polar orthorhombic (Pca21) Hf0.5Zr0.5O2 with Ba on 3.12% of the cation sites and compensating vacancies on 1.56% of the O sites, (111) film at -2% biaxial strain, one quasi-random Zr16Hf15BaO63 cell, uniform polarization reversal through the tetragonal structure | HSE06 on r²SCAN+rVV10 geometries (remark: not checked against measurements; the tetragonal structure is distorted; the reversed state isn't stable) | barrier to reach the tetragonal phase 23.4 meV per formula unit
Ga-doped polar orthorhombic ZrO2 (Pca2₁) with Ga on 6.25% of cation sites and charge-compensating vacancies on 1.56% of O sites, biaxially strained (0%) (001) film, single Zr30Ga2O63 SQS, coherent polarization reversal through the tetragonal structure | r²SCAN+rVV10 (remark: not checked against measurements; the reversed state isn't stable) | barrier to reach the tetragonal phase 10.8 meV per formula unit
Tm-doped polar orthorhombic ZrO2 (Pca2₁) with Tm on 12.5% of cation sites and charge-compensating vacancies on 3.12% of O sites, stress-free, single Zr28Tm4O62 special quasirandom structure, collective polarization reversal through the nonpolar tetragonal intermediate | HSE06 on r²SCAN+rVV10 geometries (remark: not checked against measurements; the reversed state isn't stable) | barrier to reach the tetragonal phase 8.1 meV per formula unit
polar orthorhombic (Pca21) Hf0.25Zr0.75O2 with Sr on 6.25% of the cation sites and compensating vacancies on 3.12% of the O sites, stress-free, one quasi-random Zr23Hf7Sr2O62 cell, uniform polarization reversal through the tetragonal structure | r²SCAN+rVV10 (remark: not checked against measurements; the tetragonal structure is distorted; the reversed state isn't stable) | barrier to reach the tetragonal phase 31.9 meV per formula unit
polar Pca2₁ Hf0.5Zr0.5O2 with cation-site fractions of 6.25% Sc and 6.25% P, stress-free, single Hf14Zr14Sc2P2O64 special quasirandom structure, collective polarization reversal through the nonpolar tetragonal intermediate | r²SCAN+rVV10 (remark: not checked against measurements; the tetragonal structure is distorted; the reversed state isn't stable) | barrier to reach the tetragonal phase 47.0 meV per formula unit